Simulation summary

crystal  symmetry  system  functional  remark  maximum zone-center phonon frequency (no LO-TO splitting) [1/cm]  measured
In$_{2}$AuPd  #164  (0001) plane strained biaxially by +1.5%  HSE06  without LO-TO splitting  197  -
Sc$_{2}$N  #186  (11$\bar{2}$0) plane strained biaxially by +2.4%  PBEsol  without LO-TO splitting  468  -
PtS  #84  -  r2SCAN  without LO-TO splitting  443  -
CaF2-type NiSi$_{2}$  -  (001) plane strained biaxially by +2%  MACE-MPA-0 (machine-learned potential)  without LO-TO splitting  287  -
Na$_{2}$CsGd$_{3}$S$_{6}$  #12  -  PBEsol  without LO-TO splitting  275  -
Sc$_{2}$Se$_{3}$  #62  -  r2SCAN  without LO-TO splitting  274  -
Mo$_{2}$Ti$_{2}$C$_{3}$  #12  (001) plane strained biaxially by +2.25%  PBEsol  without LO-TO splitting  725  -
CuMgF$_{4}$  #14  -  SevenNet-l3i5 (machine-learned potential)  without LO-TO splitting  494  -
ordered SnSSe$_{0.5}$Te$_{0.5}$  #156  uniaxially strained by +1% along [1$\bar{1}$00]  r2SCAN+D3(BJ)  without LO-TO splitting  313  -
InGeSb  P213  on the lattice of AuGeSb  PET-OMAD-S (machine-learned potential)  without LO-TO splitting  234  -
Ti$_{3}$C  #65  -  r2SCAN  without LO-TO splitting  689  -
Al$_{4}$Pt$_{2}$Co  #166  +2.4% biaxial strain in (0001), no Poisson relaxation  PBEsol  without LO-TO splitting  329  -
LaZnSi  P-6m2  +3% biaxial strain in the (0001) plane, other dimensions held  LDA  without LO-TO splitting  288  -
NbNi2  Immm  +3.6% biaxial strain in the (001) plane, other dimensions held  vdW-DF-cx  doubtful: the differences between the cells may be largely numerical noise or rounding; without LO-TO splitting  216  -
Mn$_{2}$SrSb$_{2}$  #139  P = 0.5 GPa  r2SCAN  without LO-TO splitting  211  -
ordered In$_{0.5}$Ga$_{0.5}$As$_{0.5}$P$_{0.5}$  #115  uniaxially strained by -1.5% along [001]  r2SCAN  without LO-TO splitting  347  -
WIn$_{6}$O$_{12}$  #148  (0001) plane strained biaxially by +3%  r2SCAN  without LO-TO splitting  815  -
MgCu$_{2}$O$_{4}$  #141  -  PBEsol  without LO-TO splitting  686  -
SrLiP  #129  -  r2SCAN  without LO-TO splitting  412  -
AlKS$_{2}$  #166  -  WC  without LO-TO splitting  424  -
ThCu$_{2}$Br$_{6}$  #162  -  MACE-MPA-0+D3(BJ) (machine-learned potential)  without LO-TO splitting  182  -
HfMgN$_{2}$  #166  P = 2.5 GPa  SevenNet-l3i5 (machine-learned potential)  without LO-TO splitting  646  -
HgSiSe  Pmn21  -  HSE06  doubtful: it relaxed to a cell whose proportions differ from the given one's by over 8%; without LO-TO splitting  329  -
PbSi3CGe3  Pmm2  -  GFN1-xTB (tight binding)  without LO-TO splitting  732  -
R-Nb2O5  C2/m  -2% uniaxial strain along [010]  PBEsol  without LO-TO splitting  819  unstrained Nb2O5 (N, C2/m): highest zone-centre phonon 995 cm⁻¹ (298 K)
TaB  #63  (001) plane strained biaxially by -0.8%  MACE-MPA-0 (machine-learned potential)  without LO-TO splitting  583  -
ordered In$_{0.4}$Ga$_{0.4}$Al$_{0.2}$As  #119  -  PET-OMat-S (machine-learned potential)  without LO-TO splitting  347  -
ordered Cs$_{0.5}$K$_{0.5}$SbO$_{2}$  #5  -  PBEsol  without LO-TO splitting  597  -
AlZn$_{2}$Cu$_{4}$  #139  -  PBEsol  without LO-TO splitting  356  -
BaLi$_{2}$Na$_{2}$P$_{2}$  #166  -  PET-MAD-S 1.6 (machine-learned potential)  without LO-TO splitting  346  -
LiHf2Ti  P4/mmm  -  r2SCAN  without LO-TO splitting  368  -
Nb4TiCN4  P-6m2  -  PET-OMat-S (machine-learned potential)  without LO-TO splitting  666  -